DFT results

formula & space group & system & theory & remark & result \\
\hline
SiSSe & P21/c & +2% uniaxial strain along [001], other dimensions held & HSE06+D3 & - & mean distance to the nearest neighbour 2.176 Å; shortest distance from S to its first shell of neighbours 2.130 Å; longest distance from S to its first shell of neighbours 2.135 Å \\
rhombohedral AgW$_6$Se$_8$ & R$\bar{3}$ & in the Cr$_6$AgSe$_8$ lattice & r2SCAN & - & mean distance to the nearest neighbour 2.469 Å; mean distance from the W site to its 9 nearest neighbours 2.617 Å \\
rhombohedral In$_4$CuNi$_2$ & R$\bar{3}$m & in the Ni$_2$AuIn$_4$ lattice & r2SCAN & - & mean distance to the nearest neighbour 2.604 Å; mean distance from the Cu site to its 8 nearest neighbours 2.730 Å \\
tetragonal ZnCu$_2$GeTe$_4$ & I$\bar{4}$ & +1.5% strain along the [001] axis, no transverse cell relaxation & r2SCAN & - & mean distance to the nearest neighbour 2.593 Å; shortest distance from Te to its first shell of neighbours 2.568 Å; longest distance from Te to its first shell of neighbours 2.658 Å \\
orthorhombic CuCaO$_2$ & Cmmm & +3% (010) biaxial strain, out-of-plane dimension fixed & r2SCAN & - & mean distance to the nearest neighbour 2.086 Å; shortest distance from O to its first shell of neighbours 1.949 Å; longest distance from O to its first shell of neighbours 1.980 Å \\
orthorhombic BiAlSe & Pnma & in the AlBiTe lattice & r2SCAN & - & mean distance to the nearest neighbour 2.575 Å; mean distance from the Se site to its 3 nearest neighbours 2.522 Å \\
YZr4O10 & I4/m & +3% shear strain between [110] and [001] & r2SCAN & - & mean distance to the nearest neighbour 2.196 Å; shortest distance from Zr to its first shell of neighbours 2.177 Å; longest distance from Zr to its first shell of neighbours 2.261 Å \\
tetragonal CuFe$_2$ScZr$_2$ & I4mm & +3.6% (110) biaxial strain, out-of-plane dimension fixed & r2SCAN & - & mean distance to the nearest neighbour 2.764 Å; shortest distance from Sc to its first shell of neighbours 2.777 Å; longest distance from Sc to its first shell of neighbours 3.678 Å \\
monoclinic Sn$_2$Pd$_7$InAu$_2$ & Cm & in the Au$_2$AgPd$_7$Sn$_2$ lattice & r2SCAN & - & mean distance to the nearest neighbour 2.735 Å; mean distance from the In site to its 12 nearest neighbours 2.888 Å \\
cubic InCu$_4$Co & F$\bar{4}$3m & +1.6% (001) biaxial strain, out-of-plane dimension fixed & r2SCAN & doubtful: the cells may be in different spin or electronic states, so their differences needn't come from the stated change & mean distance to the nearest neighbour 2.551 Å; shortest distance from In to its first shell of neighbours 2.840 Å; longest distance from In to its first shell of neighbours 2.979 Å \\
rhombohedral AsNi$_2$GaO$_6$ & R3 & in the SbNi$_2$GaO$_6$ lattice & r2SCAN & - & mean distance to the nearest neighbour 1.917 Å; mean distance from the As site to its 6 nearest neighbours 1.901 Å \\
monoclinic MgGeAl$_2$In$_2$Se$_8$ & Cm & in the MgGeAl$_2$In$_2$S$_8$ lattice & r2SCAN & - & mean distance to the nearest neighbour 2.410 Å; mean distance from the Se site to its first shell of neighbours 2.527 Å \\
monoclinic Sc$_2$Ag$_2$Te$_3$Se & Pc & in the Ag$_2$In$_2$Te$_3$Se lattice & HSE06 & - & mean distance to the nearest neighbour 2.691 Å; mean distance from the Sc site to its 4 nearest neighbours 2.739 Å \\
hexagonal Ni$_3$V & P6$_3$/mmc & in the NbNi$_3$ lattice & r2SCAN & - & mean distance to the nearest neighbour 2.546 Å; mean distance from the V site to its 12 nearest neighbours 2.573 Å \\
MnFe3PtNi3 & Imm2 & +1% biaxial strain in the (001) plane, other dimensions held & r2SCAN & - & mean distance to the nearest neighbour 2.542 Å; shortest distance from Fe to its first shell of neighbours 2.514 Å; longest distance from Fe to its first shell of neighbours 2.655 Å \\
alpha-ReCsO$_4$ & I4$_1$/amd & at 6 GPa & PBEsol & doubtful & mean distance to the nearest neighbour 1.910 Å \\
tetragonal Mn$_2$LaGeSi & I4mm & +1.5% (001) biaxial strain, out-of-plane dimension fixed & PBEsol & - & mean distance to the nearest neighbour 2.539 Å; shortest distance from Ge to its first shell of neighbours 2.434 Å; longest distance from Ge to its first shell of neighbours 2.434 Å \\
trigonal Ti$_6$O & P$\bar{3}$1c & +3.6% (10$\bar{1}$0) biaxial strain, out-of-plane dimension fixed & r2SCAN & - & mean distance to the nearest neighbour 2.131 Å; shortest distance from Ti to its first shell of neighbours 2.125 Å; longest distance from Ti to its first shell of neighbours 2.141 Å \\
tetragonal Sc$_2$MgGe$_2$ & P4/mbm & under +0.75% shear between [001] and [110] & r2SCAN & - & mean distance to the nearest neighbour 2.651 Å; shortest distance from Mg to its first shell of neighbours 2.752 Å; longest distance from Mg to its first shell of neighbours 2.752 Å \\
cubic Co$_4$FeTa & F$\bar{4}$3m & in the HfFeCo$_4$ lattice & PBEsol & - & mean distance to the nearest neighbour 2.469 Å; mean distance from the Ta site to its 16 nearest neighbours 2.778 Å \\
monoclinic Mo$_2$V$_4$Zr$_2$Si$_3$Ge & C2 & in the Zr$_2$Ta$_4$Mo$_2$Si$_3$Ge lattice & r2SCAN & - & mean distance to the nearest neighbour 2.597 Å; mean distance from the V site to its 15 nearest neighbours 3.050 Å \\
SrCu2O4 & I41/a & +3.6% shear strain between [110] and [001] & r2SCAN & - & mean distance to the nearest neighbour 1.937 Å; shortest distance from Sr to its first shell of neighbours 2.532 Å; longest distance from Sr to its first shell of neighbours 2.621 Å \\
tetragonal Ag$_6$CaGe$_2$ & P4/mmm & in the CaAg$_6$Sn$_2$ lattice & r2SCAN & - & mean distance to the nearest neighbour 2.814 Å; mean distance from the Ge site to its 5 nearest neighbours 2.685 Å \\
Sc2GeO5 & C2/c & +2% uniaxial strain along [010], other dimensions held & r2SCAN & - & mean distance to the nearest neighbour 1.875 Å; shortest distance from Sc to its first shell of neighbours 2.053 Å; longest distance from Sc to its first shell of neighbours 2.204 Å \\